Computed values

Q: What does r2SCAN+rVV10 give for a surface O atom (bonded to H and Al, and to Al of the adsorbate; accepting an H bond from O, donating an H bond to O; 0.4 Å above the adsorbate-free surface's top heavy atom) beside intact adsorbed AlMe on surface-hydroxylated (0001) α-Al2O3 (areal density of bridging OH = 15.3 nm⁻²) (coverage 0.73 per nm²) (remark: at best metastable, as a reacted form is lower; a bond of the surface opens)?
A: The bond length O-H is 0.97 Å, the bond length O-Al is 1.86 Å, the bond length O-Al (to the adsorbate) is 2.05 Å, the hydrogen-bond length from H to its acceptor (donated to O) is 2.07 Å and the hydrogen-bond length from H to its acceptor (accepted from O) is 2.29 Å.

Q: What does r2SCAN+rVV10 give for a surface O atom (bonded to H and Si, and to Hf of the adsorbate; level with the adsorbate-free surface's top heavy atom) beside the adsorbed product of the step Hf-O-H* + AlMe3 → Hf-O-AlMe2* + CH4 (earlier: HfCl4 binds at O-H and loses Cl as HCl, then H2O replaces the grafted group's Cl with OH, releasing HCl (three times)) on low-cristobalite SiO2 (101) facet terminated by single silanols at 4.9/nm² (coverage 0.61 per nm²) (remark: the product may have lower forms)?
A: The bond length O-H is 0.97 Å, the bond length O-Si is 1.68 Å and the bond length O-Hf (to the adsorbate) is 2.25 Å.

Task: estimate the r2SCAN+rVV10 result for an O atom (bonded to H and O, and to Hf of the surface; donating an H bond to O) of intact adsorbed H2O2 on amorphous HfO2 with a surface OH density of 6.7 nm⁻² (coverage 0.84 per nm²) (remark: one small patch, and a learned potential made the glass).
Answer: bond length O-H 1.02 Å, bond length O-O 1.46 Å, bond length O-Hf (to the surface) 2.38 Å, hydrogen-bond length from H to its acceptor (donated to O) 1.58 Å and height above the adsorbate-free surface's top heavy atom -0.9 Å